Computed values

Calculations on BaSiF6 [Fm-3m] (+4.5% biaxial strain in the (001) plane, other dimensions held) with r2SCAN+D3(BJ) yield a lowest ω_opt(Γ) (< 0 if imaginary) of 47.52 1/cm, a mean high-frequency relative permittivity of 1.699, a mean long-wavelength refractive index of 1.304 and a double refraction (ne − no) of 0.008.